Simulation summary

When the Ge_Si–O_i pair in c-silicon (charge 0, C1 but nearly Cs symmetry, local vibrational mode: the 2nd highest of 2, mostly of atoms other than the defect's O) is calculated with DFT-r2SCAN, the ν_harm is 625 cm⁻¹ and the harmonic frequency calculated in the 64-atom host supercell with one k-point is 630 cm⁻¹.
When the band of the symmetric C-H stretch of CH3 bonded to O (2 modes per cell) at the reacting site after the step O-H* + SiPh(OMe)3 → O-SiPh(OMe)2* + MeOH on OH-terminated α-cristobalite SiO2(101) with 4.9 single Si-OH groups per nm² (computational cell 1.6 nm² in area) is calculated with DFT-PBEsol (remark: such values missed their lab check in r2SCAN+rVV10; the product may have lower forms), the intensity-weighted band center in the harmonic approximation is 2939 cm⁻¹.
We ran r²SCAN+rVV10 on the band of the rock of CH3 bonded to C (mixed with the twist of CH2 bonded to C and Zn; the higher in wavenumber of 2 such; one mode per cell) at the reacting site after the step O-H* + ZnEt2 → O-ZnEt* + C2H6 on hydroxylated monoclinic HfO2(-111), with 2.3 terminal OH and 2.3 bridging OH per nm² (1.3 nm² cell) (remark: such values missed their lab check in r2SCAN+rVV10; the product may have lower forms) and found that its ν̃_harm is 1247 cm⁻¹ and its harmonic frequency of the deuterated isotopologue (D replacing H) is 968 cm⁻¹.